Computed values

crystal & symmetry & system & theory & remark & result \\
\hline
beta-Si3N4 & P63/m & vacancy of Si, net spin 1 μB at charge -3 and 0 μB at charge -4 & HSE06 hybrid DFT & an unsure charge correction; such values missed their lab check & 0 K emission peak width (FWHM) for capture of a CBM electron by the -3 charge state 0.62 eV; emission FWHM at 0 K for hole capture in charge state -4 0.55 eV \\
alpha-quartz silicon dioxide & - & Pt_i defect, net spin moment: 1 μB for charge -1, 0 μB for charge -2, metastable defect configuration for charge -2 & DD-r²SCAN & one charge is never the lowest (negative U); such values missed their lab check & emission FWHM at 0 K for hole capture in charge state -2 0.54 eV \\
diamond cubic silicon & - & Te_Si defect, total magnetic moment 0 μB for q = +2 and 1 μB for q = +1 & DD-r²SCAN & such values missed their lab check & 0 K emission peak width (FWHM) for capture of a CBM electron by the +2 charge state 0.08 eV; emission FWHM at 0 K for hole capture in charge state +1 0.08 eV \\
wurtzite aluminum nitride & - & (Y_Al + V_Al) complex, net spin moment: 2 μB for charge +1, 3 μB for charge 0, metastable defect configuration for charge 0 & DD-r²SCAN & the same atoms are lower as another defect; a lower electronic state was found; such values missed their lab check & 0 K emission peak width (FWHM) for capture of a CBM electron by the +1 charge state 0.59 eV; emission FWHM at 0 K for hole capture in charge state 0 0.62 eV \\
monoclinic hafnium dioxide & - & Hf_i defect, total magnetic moment 0 μB for q = +2 and 1 μB for q = +1 & HISS & a lower electronic state was found; the host also self-traps holes; such values missed their lab check & emission FWHM at 0 K for hole capture in charge state +1 0.46 eV \\
4H-silicon carbide & P63mc, hexagonal & Pt_Si defect, h configuration on the Si sublattice, M(q = +1) = 1 μ_B, M(q = 0) = 2 μ_B & DD-r²SCAN & the spin is unsure; such values missed their lab check & 0 K emission peak width (FWHM) for capture of a CBM electron by the +1 charge state 0.34 eV; emission FWHM at 0 K for hole capture in charge state 0 0.34 eV \\
monoclinic ZrO2 & P21/c & Te on O's site, on the O site with 3 Zr neighbours at a mean 2.09 Å, net spin 1 μB at charge +3 and 0 μB at charge +2, in a metastable form at charge +3 & DD-r²SCAN & it has rearranged away from the named sites; one charge is never the lowest (negative U); such values missed their lab check & 0 K emission peak width (FWHM) for capture of a CBM electron by the +3 charge state 0.52 eV \\
InGaZnO4 & P2/m & N on O's site next to a vacancy of O, with its cations ordered, on the O site with 2 Ga + 2 Zn neighbours at a mean 2.03 Å and the O site with 3 In + 1 Zn neighbours at a mean 2.12 Å, net spin 1 μB at charge +2 and 0 μB at charge +1, in a metastable form at charge +1 & DD-r²SCAN & the pair isn't bound at some charges; such values missed their lab check & 0 K emission peak width (FWHM) for capture of a CBM electron by the +2 charge state 0.42 eV; emission FWHM at 0 K for hole capture in charge state +1 0.44 eV \\
diamond (carbon) & - & Os_C defect, total magnetic moment 0 μB for q = 0 and 1 μB for q = -1 & HSE06 hybrid DFT & such values missed their lab check & emission FWHM at 0 K for hole capture in charge state -1 0.23 eV \\
diamond-cubic germanium & - & V_Ge defect, net spin moment: 1 μB for charge -1, 2 μB for charge -2, metastable defect configuration for charge -1 & HISS & the spin is unsure; such values missed their lab check & 0 K emission peak width (FWHM) for capture of a CBM electron by the -1 charge state 0.06 eV; emission FWHM at 0 K for hole capture in charge state -2 0.08 eV \\
α-Al2O3 & R-3c & vacancy of Al, net spin 3 μB at charge 0 and 2 μB at charge -1 & r2SCAN meta-GGA & the spin is unsure; such values missed their lab check & 0 K emission peak width (FWHM) for capture of a CBM electron by the 0 charge state 0.57 eV \\
zinc-blende Si0.5Ge0.5 & - & N_Si defect, ordered-alloy cell, spin magnetization 1 μB with defect charge 0 and 0 μB with defect charge -1, defect charge -1 taken in a metastable atomic arrangement & HSE06 hybrid DFT & the same atoms are lower as another defect; such values missed their lab check & 0 K emission peak width (FWHM) for capture of a CBM electron by the 0 charge state 0.07 eV; emission FWHM at 0 K for hole capture in charge state -1 0.07 eV \\
wurtzite gallium(III) nitride & P63mc, hexagonal & Ir_i defect, total magnetic moment 1 μB for q = +2 and 0 μB for q = +1 & DD-r²SCAN & one charge is never the lowest (negative U); such values missed their lab check & 0 K emission peak width (FWHM) for capture of a CBM electron by the +2 charge state 0.43 eV; emission FWHM at 0 K for hole capture in charge state +1 0.40 eV \\